Calculated properties

formula & symmetry & theory & result \\
\hline
Li4CaB10O16(OH)4 & Pnc2 & r²SCAN shifted to the HSE06 gap & refractive index along the a axis at 589 nm 1.59; refractive index n$_{b}$ at 589 nm 1.60; c-axis refractive index at 589 nm 1.57 \\
monoclinic Mg$_2$Na$_3$S$_6$U & C2/m & r²SCAN shifted to the HSE06 gap & index of refraction at 589 nm for light polarized perpendicular to the ab-plane 2.20; refractive index n$_{b}$ at 589 nm 2.32; refractive index along the a axis at 589 nm 2.33 \\
C$_{11}$H$_{13}$NO & P2$_{1}$ & r²SCAN+rVV10 shifted to the HSE06 gap & c-axis refractive index at 589 nm 1.74; refractive index n$_{b}$ at 589 nm 1.76; index of refraction for 589 nm light polarized perpendicular to the bc-plane 1.78 \\
CsAgTe$_{2}$ & C2/m & r²SCAN+rVV10 shifted to the HSE06 gap & index of refraction at 589 nm for light polarized perpendicular to the ab-plane 2.32; refractive index n$_{b}$ at 589 nm 2.74; refractive index along the a axis at 589 nm 3.54 \\
La$_{2}$CuMnO$_{6}$ & C2/m & r²SCAN+U shifted to the HSE06 gap & n(589 nm) at 46° from the a axis 2.38; refractive index n$_{b}$ at 589 nm 2.42; n (λ = 589 nm, E at 12° to c) 2.47 \\
BaBiAtO$_{6}$ & P312 & r²SCAN shifted to the HSE06 gap + SOC & n(E ⊥ c) at 589 nm 2.38; c-axis refractive index at 589 nm 2.16 \\
Li$_{3}$Ir$_{2}$H$_{9}$ & P6$_{3}$/mmc & r²SCAN shifted to the HSE06 gap & n(E ⊥ c) at 589 nm 2.17; c-axis refractive index at 589 nm 2.42 \\
Rb2YGaBr6 & P21/c & r²SCAN+rVV10 shifted to the HSE06 gap & n(589 nm) at 15° from the a axis 1.91; n (λ = 589 nm, E at 48° to c) 1.93; refractive index n$_{b}$ at 589 nm 1.94 \\